Computed values

Calculations on tetragonal ScCoC (P4₂/mmc) (spins antiparallel between neighbouring (100) planes) with r²SCAN yield a computed band gap E_g of 0.00 eV.
With MACE-MPA-0 (machine-learned potential), we obtain for trigonal Sn₃Ge₂Si₃ (P3m1) a K_0 of 58 GPa.
With r²SCAN, we obtain for orthorhombic IrAl₂BiO₈ (Cmmm) (fixed IrIn₂BiO₈ cell) a ⟨d_NN⟩ of 2.043 Å and an Al-site bond length averaged over the 6 nearest neighbours of 2.073 Å.
Calculations on BaCu2GeS4 (I222) with PET-OMAD-S (machine-learned potential) (remark: without LO-TO splitting) yield a highest Γ-point phonon frequency of 371 1/cm.
With GFN1-xTB (tight binding), we obtain for SbAl7As8 (Pmm2) a frequency of the lowest Γ-point optical mode (negative values denote imaginary frequencies) of -49.85 1/cm.
Calculations on Heusler TiRu2Al (Fm-3m) with rVV10 yield a density of electronic states g(E) within roughly 0.2 eV on either side of the Fermi level of 0.952 states/eV per atom, an average Fermi velocity of 3.245 10⁵ m/s, a Hill-averaged shear modulus G_H of 91.92 GPa, a Young's modulus (Voigt–Reuss–Hill average) of 240.1 GPa, a second-order elastic constant C11 of 326.1 GPa and a second-order elastic constant C12 of 146.2 GPa.
With DFT-LDA, we obtain for hexagonal MoIr₃Co₂ (P6̄m2) a density of electronic states g(E) within roughly 0.2 eV on either side of the Fermi level of 1.060 states/eV per atom, a degree of spin polarisation around E_F of -6.02 % and a maximum spin magnetic moment on a single atom of 1.524 μB.
With HSE, we obtain for Cd4ZnS5 (I-4m2) (-2.4% biaxial strain in the (001) plane) a strong optical absorption onset E_onset at 10 μm⁻¹ of 3.597 eV, a reflectivity at 589 nm of 17.61 %, a real part of the complex refractive index at 589 nm of 2.446, a real part of the complex refractive index at 193 nm of 3.040 and an imaginary refractive index (193 nm) of 1.153.